Task: estimate the GGA-PBEsol result for a H substitutional on O (5-fold site) in Ca2SnO4 in Pbam, No. 55 (site fraction 1/32).
Answer: computed largest energy gap near the Fermi level 2.905 eV and computed occupied-unoccupied gap 0.000 eV
Experimentally, undoped Ca2SnO4 (Pbam) has a band gap of 5.05 eV.

Q: What does SCAN give for Mg2ZnNiO4 in Cmmm, No. 65 (remark: not the ground state; doubtful: it includes the strain energy of another functional's geometry)?
A: The enthalpy of mixing ΔH_mix from the Cmmm end members Mg3NiO4 and Zn3NiO4 is -4.725 meV atom⁻¹.

Q: What does r²SCAN give for TiNH in P4/nmm, No. 129?
A: The mean atomic volume is 9.5 Å³/atom.

Task: estimate the HSEsol result for Sc6PtSeS in P-6, No. 174.
Answer: computed band gap E_g 0.00 eV

Q: What does LDA give for a Pb substitutional on Al (site 1 of 2) in InAl2P3 in R3, No. 146 (site fraction 1/16) (remark: doubtful)?
A: The total spin moment m_s of the cell is 0.247 μ_B and the largest atomic spin magnetic moment is 0.064 μ_B.

Q: What does LDA give for the (100) face of CaCuP2 in Cmcm, No. 63 (thickness t = 10.2 Å) (remark: doubtful: it includes the strain energy of another functional's geometry)?
A: The E_surf is 1.17 J m-2.

Task: estimate the HSE06+D3(BJ) result for a Sr substitutional on Ca in Ca2Bi2Se5 in P-3m1, No. 164 (site fraction 1/8).
Answer: ΔE_sub 0.03 eV

Task: estimate the GGA-PBEsol result for a N substitutional on O in Hf2Zr2C3O in R-3m, No. 166 (site fraction 1/4).
Answer: ΔE_sub 1.47 eV

Task: estimate the r²SCAN result for the (10-10) surface of AgSb3 in R-3m (12.1 Å film).
Answer: average nearest-neighbor distance 2.780 Å, vertical distance between the film's topmost and bottommost nuclei 11.07 Å and minimum distance between any two atoms 2.676 Å

Q: What does PBEsol+D3(BJ) give for the (010) face of KTlO in C2/m, No. 12 (thickness t = 3.6 Å)?
A: The E_vac − E_CBM is 2.04 eV.

Task: estimate the HSEsol result for Pd3CuSe6 in R3, No. 146.
Answer: near-Fermi-level density of states (DOS, window half-width ≈ 0.4 eV) 0.300 states/eV per atom

Task: estimate the AM05 result for Cu2ZnGa2Se5 in Cm, No. 8 (remark: doubtful: it includes the strain energy of another functional's geometry).
Answer: formation enthalpy -0.43 eV/atom

Q: What does rev-vdW-DF2 give for InGaSe2 in P3m1, No. 156 (remark: doubtful: the gap is so narrow that the bands may be inverted)?
A: The electron effective mass is 0.06 m0.

Task: estimate the HISS result for the (100) face of Ca2Ag in I4/mmm, No. 139 (thickness t = 7.3 Å).
Answer: computed band gap E_g 0.00 eV

Task: estimate the GGA-PBEsol result for Te substituting for As (site 1 of 3) in In2Ga4As5Sb in C2 (1 in 10) (remark: doubtful: it relaxed to a cell whose proportions differ from the given one's by over 8%).
Answer: ΔE_sub 0.42 eV

Q: What does PET-MAD-S 1.6 (machine-learned potential) give for the (100) surface of BaIn2Te4 in I422 (16.9 Å film)?
A: The E_surf is 0.20 J m-2.

Task: estimate the r²SCAN result for Si substituting for Ga in Sc4RuCu2Ga in R-3m (1 in 4).
Answer: ΔE_sub -0.14 eV

Q: What does BEEF-vdW give for a Ge substitutional on Ga in TiCoPdGa in I-4m2, No. 119 (site fraction 1/8)?
A: The near-Fermi-level density of states (DOS, window half-width ≈ 0.4 eV) is 0.716 states/eV per atom.

Q: What does r²SCAN give for the (100) face of MgCdS2 in P-4m2, No. 115 (thickness t = 6.1 Å)?
A: The ionization energy is 6.15 eV.

Task: estimate the GGA-PBEsol result for the (010) face of Ge3SSeTe in Cm, No. 8 (thickness t = 5.9 Å).
Answer: E_surf 0.43 J m-2

Task: estimate the r²SCAN result for Ba2Ga2Al2Se5S3 in P1, No. 1.
Answer: direction-averaged hole mass m_h (harmonic mean) 0.706 m0, isotropic shear modulus μ (Hill approximation) 18.04 GPa, E_VRH 45.42 GPa, enthalpy of mixing ΔH_mix from the P4/nbm end members BaGaAlS4 and BaGaAlSe4 5.651 meV atom⁻¹, Voigt-Reuss-Hill Poisson ratio ν_VRH 0.259 and longitudinal wave speed c_L in a polycrystal 3.698 km/s

Task: estimate the HSE result for a neutral Ga antisite on the P site in GaAl3PAs3 in Amm2, No. 38 (supercell size: 64 atoms) (remark: doubtful).
Answer: computed largest energy gap near the Fermi level 0.602 eV

Q: What does r²SCAN give for a Mg substitutional on vanadium in VIr3 in Pm-3m, No. 221 (site fraction 1/8)?
A: The lattice parameter a is 3.816 Å, the doped-site bond distance d_avg, averaged over the 12 nearest neighbours is 2.747 Å and the volumetric strain based on volume per atom is 0.500 %.

Q: What does GGA-PBEsol give for GdPtSi in I41md, No. 109?
A: The lattice parameter a is 4.091 Å, the unit-cell parameter c is 14.30 Å, the calculated density is 10.56 g/cm3, the average nearest-neighbor distance is 2.615 Å and the minimum distance between any two atoms is 2.368 Å.

Q: What does r²SCAN give for an In substitutional on Ga in CsGaS3 in P21/c, No. 14 (site fraction 1/8)?
A: The lattice parameter a is 7.667 Å, the cell length b is 12.65 Å, the unit-cell parameter c is 6.525 Å, the doped-site bond distance d_avg, averaged over the 4 nearest neighbours is 2.466 Å and the volumetric strain based on volume per atom is 1.348 %.

Task: estimate the GGA-PBEsol result for In3Ga2PSb4 in R3m, No. 160.
Answer: near-Fermi-level density of states (DOS, window half-width ≈ 0.2 eV) 0.093 states/eV per atom, isotropic shear modulus μ (Hill approximation) 22.41 GPa, E_VRH 58.11 GPa, elastic stiffness c11 76.87 GPa, elastic stiffness c12 32.99 GPa and elastic stiffness c13 28.89 GPa

Q: What does PET-OMat-S (machine-learned potential) give for the (11-20) face of Sc4NiCu2Ga in R-3m, No. 166 (thickness t = 11.4 Å)?
A: The E_surf is 1.17 J m-2.

Q: What does HSE give for a neutral Se monovacancy (site 2 of 3) in Mg2Zn4Se3Te3 in Cm, No. 8 (supercell size: 36 atoms)?
A: The computed largest energy gap near the Fermi level is 1.922 eV and the computed occupied-unoccupied gap is 1.922 eV.

Task: estimate the r2SCAN+rVV10 result for TaB2 in I41/amd.
Answer: near-Fermi-level density of states (DOS, window half-width ≈ 0.2 eV) 0.288 states/eV per atom

Q: What does HISS give for the (010) face of Mn2TiSe4 in Cm, No. 8 (thickness t = 5.2 Å) (remark: doubtful: it includes the strain energy of another functional's geometry)?
A: The E_surf is 0.47 J m-2.

Q: What does r2SCAN+SOC give for the (11-20) face of CsTlTe in P3m1, No. 156 (thickness t = 9.9 Å)?
A: The E_surf is 0.15 J m-2.

Q: What does WC give for the (100) face of Li4OBr2 in I4/mmm, No. 139 (thickness t = 9.7 Å)?
A: The ionization energy is 5.60 eV.